DFT results

Ag9In2Ga in P4/mmm, neutral In interstitial, 24-atom cell / r2SCAN+SOC (remark: doubtful) / density of states within about 0.4 eV of the Fermi energy: 0.259 states/eV per atom
La3CoBi in R-3m / DFT-LDA / density of states within about 0.4 eV of the Fermi energy: 0.892 states/eV per atom
cubic TiCoPdGa in No. 216, iridium replacing cobalt (Ir_Co), substitution level 1/8 / r2SCAN+rVV10 / density of states within about 0.4 eV of the Fermi energy: 0.432 states/eV per atom / near-EF spin polarization: 8.36 % / M_tot per cell: 13.07 Bohr magnetons / maximum site-projected spin moment: 1.685 Bohr magnetons
rhombohedral tin monocarbide in No. 166, antimony replacing tin (Sb_Sn), substitution level 1/14 / r2SCAN meta-GGA / density of states within about 0.4 eV of the Fermi energy: 0.189 states/eV per atom
tetragonal NbCu₂Zn₃ in No. 123, cadmium replacing zinc (Cd_Zn) (14-fold site), substitution level 1/12 / optPBE-vdW / density of states within about 0.4 eV of the Fermi energy: 0.361 states/eV per atom
TiTaCo2 in P4/mmm / r2SCAN+rVV10 / density of states within about 0.4 eV of the Fermi energy: 0.715 states/eV per atom
tetragonal LaAg₂CdIn in No. 123 / DFT (PBEsol) / density of states within about 0.4 eV of the Fermi energy: 0.689 states/eV per atom
NiAl7 in Fm-3m, Cu substituting for Ni, 1 in 4 / DFT-LDA / density of states within about 0.4 eV of the Fermi energy: 0.412 states/eV per atom
5H-CaAlSi in No. 187, titanium replacing calcium (Ti_Ca) (site 3 of 3), substitution level 1/15 / HSE06 hybrid DFT / density of states within about 0.4 eV of the Fermi energy: 0.269 states/eV per atom
tetragonal ordered NiZr₀.₂₅Ti₀.₇₅ in No. 139 / r2SCAN meta-GGA / density of states within about 0.4 eV of the Fermi energy: 1.050 states/eV per atom / near-EF spin polarization: 4.91 % / maximum site-projected spin moment: 0.822 Bohr magnetons
orthorhombic Ca₂Ir₅B₄ in No. 69, neutral vacant iridium site (Va_Ir) (site 3 of 3), 44 atoms per supercell / OFR2 / density of states within about 0.4 eV of the Fermi energy: 0.320 states/eV per atom
orthorhombic Ca₂Ni₃ZnSi₄ in No. 21, platinum replacing nickel (Pt_Ni) (4-fold site), substitution level 1/9 / DFT (PBEsol) / density of states within about 0.4 eV of the Fermi energy: 0.427 states/eV per atom